formula  space group  case  functional  remark  result
MnCr2V  F-43m  (110) slab, 8.0 Å thick  DFT (r2SCAN)  doubtful: the run may have ended in a false, metastable or unconverged electronic or spin state  mean density of states in a window of roughly ±0.2 eV centred on EF 0.682 states/eV per atom; spin polarization near EF 9.12 %; largest on-site spin moment 3.679 Bohr magnetons
GeNb2SiSb2  P-4m2  -  optB86b-vdW  -  mean density of states in a window of roughly ±0.4 eV centred on EF 0.247 states/eV per atom
Mg2RhSi  P63/mmc  -  PET-OMAD-S (machine-learned potential)  -  ΔEf -0.56 eV atom⁻¹
CuAu-type InCuS2  -  substitutional Fe on the Cu site (FeCu), substituted fraction x = 1/8  DFT (LDA)  -  total spin magnetic moment of the cell 3.075 Bohr magnetons; largest on-site spin moment 2.677 Bohr magnetons